According to LAK on r2SCAN geometries, an In atom (bonded to 5 O; to 4 O without the defect; 2.40 Å from the defect) at interstitial H (charge +1; as a hydroxyl; nearest metals In at 2.4 Å, In at 2.7 Å, Zn at 2.8 Å, Ga at 2.8 Å and In at 2.9 Å) in amorphous form of InGaZnO4 (remark: such values missed their lab check, which had only other elements; a learned potential made the glass) has a C_Q(¹¹⁵In) of -186 MHz.